Calculated properties

- Si(100)-(2×1):Cl with one Cl on each dimer atom, etch step (*Ge)SiCl3 + Cl(g) → *Ge• + SiCl4(g) (Cl• breaking the last Si-Ge back bond, from the Si side; once the site has reacted with 2 Cl2; Ge in place of two of the site's Si neighbours), cell area 1.18 nm²: transition-state theory on rev-vdW-DF2//r²SCAN+rVV10 (remark: r2SCAN+rVV10 missed its lab check on barriers; includes the strain of a crowded layer; semilocal DFT tends to lower or remove radicals' barriers) lg(k/s⁻¹) at 25 °C, reactant already adsorbed 7.5, lg(k/s⁻¹) at 250 °C, reactant already adsorbed 9.7, lg(k/s⁻¹) at 600 °C, reactant already adsorbed 10.9
- clean Si(001)-2×1, with its top layer of Ge, reaction Si (adatom) + Ge (top layer) → Si (top layer) + Ge (adatom) (an adatom's exchange into the top layer), 2.36 nm² cell: transition-state theory on rev-vdW-DF2//r²SCAN+rVV10 (remark: not checked against measurements) common logarithm of the reaction rate constant over the barrier (s⁻¹) at T = 400 °C 7.2, common logarithm of the reaction rate constant over the barrier (s⁻¹) at T = 600 °C 8.6, common logarithm of the reaction rate constant over the barrier (s⁻¹) at T = 800 °C 9.4, common logarithm of the reaction rate constant over the barrier (s⁻¹) at T = 1000 °C 10.0